## Mo2B contact to 6H-SiC(0001)
DFT-r2SCAN results
specific interface energy γ_i: 2.36 J/m2

## Re contact to CdZnTe2(001)
DFT-r2SCAN results
specific interface energy γ_i: 1.73 J/m2

## Pt2Ga3 contact to AlGaN2(000-1)
DFT-r2SCAN results
specific interface energy γ_i: 1.89 J/m2

## W contact to c-BN(110)
DFT-r2SCAN results
specific interface energy γ_i: 3.87 J/m2

## TiSi2 on Si(001), with segregated Te
DFT-r2SCAN results
specific interface energy γ_i: 1.55 J/m2

## Au contact to In2AsP(110)
DFT-r2SCAN results
specific interface energy γ_i: 0.50 J/m2

## NiGe on N-terminated diamond(001)
DFT-r2SCAN results
specific interface energy γ_i: 3.53 J/m2

## HfAl3 on AlN(0001)
DFT-r2SCAN results
specific interface energy γ_i: 1.75 J/m2

## Er3Si5 contact to Si(001), with interfacial In
DFT-r2SCAN results
specific interface energy γ_i: 0.96 J/m2

## Y3Ge5 contact to diamond(110)
DFT-r2SCAN results
specific interface energy γ_i: 3.71 J/m2

## VIr3 contact to InAlAs2(110)
DFT-r2SCAN results
specific interface energy γ_i: 1.07 J/m2

## Zr2Rh on 6H-SiC(000-1)
DFT-r2SCAN results
specific interface energy γ_i: 0.90 J/m2

## Ni2Si contact to O-terminated diamond(001)
DFT-r2SCAN results
specific interface energy γ_i: -1.20 J/m2

## La3In contact to CdS(0001)
DFT-r2SCAN results
specific interface energy γ_i: -3.54 J/m2

## TaRu on α-Ga2O3(11-20)
DFT-r2SCAN results
specific interface energy γ_i: -1.84 J/m2

## FeB4 contact to Ge(001)
DFT-r2SCAN results
specific interface energy γ_i: 1.71 J/m2

## Sc3Si5 on ZnO(10-10)
DFT-r2SCAN results
specific interface energy γ_i: -3.82 J/m2

## Hf2Si contact to InGaAs2(001)
DFT-r2SCAN results
specific interface energy γ_i: 0.25 J/m2

## TaIr on ZnO(0001)
DFT-r2SCAN results
specific interface energy γ_i: 1.10 J/m2

## LaSi contact to Si(001), with interfacial Sn
DFT-r2SCAN results
specific interface energy γ_i: 0.51 J/m2

## Hf5Ga3 contact to AlGaN2(000-1)
DFT-r2SCAN results
specific interface energy γ_i: -0.52 J/m2

## Zr5Si3 contact to Si(001), with interfacial Al
DFT-r2SCAN results
specific interface energy γ_i: 0.89 J/m2

## NbCo2Ga on β-Ga2O3(100)
DFT-r2SCAN results
specific interface energy γ_i: 1.70 J/m2

## ErAu contact to 3C-SiC(001)
DFT-r2SCAN results
specific interface energy γ_i: 1.78 J/m2